Calculated properties

compound, symmetry, functional, critical temperature T_c (Coulomb pseudopotential μ* = 0.10) [K], critical temperature T_c (Coulomb pseudopotential μ* = 0.16) [K]
NbTe3, Cmcm, DFT (r2SCAN), 1.3, 0.39
LiRhIn2, Fm-3m, DFT (r2SCAN), 0.33, 0.00
LaHf2Ir2, I4/mmm, DFT (r2SCAN), 1.0, 0.27
BaIr2B2, I4/mmm, PBEsol with spin–orbit coupling, 0.00, 0.00
Y2MgGe2, P4/mbm, DFT (r2SCAN), 0.00, 0.00
YAlC, Cmcm, DFT (r2SCAN), 0.00, 0.00
Pd4Au3In, I4/mmm, PBEsol with spin–orbit coupling, 0.00, 0.00
Hf4Al3, P6/mmm, DFT (r2SCAN), 0.00, 0.00
LaRhAl4Si2, P4/mmm, DFT (r2SCAN), 1.5, 0.32
LaAuAl3, I4mm, PBEsol with spin–orbit coupling, 0.00, 0.00
TiNb3Ir4, P4/mmm, PBEsol with spin–orbit coupling, 7.2, 4.7
NiAs-type ScTe, -, DFT (r2SCAN), 0.20, 0.00